| compound | case | theory | remark | harmonic wavenumber [cm-1] |
|---|---|---|---|---|
| SiO2(101) (α-cristobalite, 4.9 single silanols/nm²) | band of the antisymmetric Si-O stretch of O bonded to two Si (one mode per cell) at the reacting site after the step Si-O-H* + HfCl4 → Si-O-HfCl3* + HCl (earlier: SiCl4 binds at O-H and loses Cl as HCl, then H2O replaces the grafted group's Cl with OH, releasing HCl (three times)), 1.6 nm² cell | rev-vdW-DF2 | such values missed their lab check in r2SCAN+rVV10; the product may have lower forms | 1150 |